Calculated properties

## UPt2Sn(11-20) surface [P63/mmc], 8.3 Å thick layer
PBEsol results
mean nearest-neighbour distance: 2.665 Å
vertical distance between the film's topmost and bottommost nuclei: 6.511 Å
min. internuclear distance: 2.617 Å

## NiV2S4 [C2/m], (001) surface, 15.6 Å film
AM05 results
mean density of states in a window of roughly ±0.2 eV centred on EF: 0.754 states/eV per atom

## cubic ZnS
HSE06 results
calculated widest band gap in the vicinity of the Fermi level: 3.278 eV
calculated gap between the highest occupied and lowest unoccupied levels: 3.278 eV
measured: band gap 3.84 eV (β, zincblende)

## Nb2Zn3Ga [R-3m], Zr substituting for Nb, 1 in 8
PET-OMat-S (machine-learned potential) results
substitution energy: -0.45 eV